## Cs2Na3LiAs2 [Pm]
SG4 results
V/N: 31.7 Å³/atom

## Al3As2Sb [Pmn21]
PBEsol results
V/N: 24.8 Å³/atom

## Zr2Sn [I4/mmm]
PET-OMat-S (machine-learned potential) results
V/N: 22.6 Å³/atom

## CsKPb2O3 [C2]
vdW-DF3-opt2 results
V/N: 24.0 Å³/atom

## MgY2Cu [P4mm]
PBEsol results
V/N: 23.3 Å³/atom

## RbFeSe2 [C2/c], +0.8% biaxial strain in the (010) plane
PBEsol results
V/N: 28.0 Å³/atom

## magnesium peroxide [Pa-3], [001] axis strained uniaxially by -3%
AM05 results
V/N: 9.3 Å³/atom

## NiTiAl2 [P3m1]
optB88-vdW results
V/N: 14.8 Å³/atom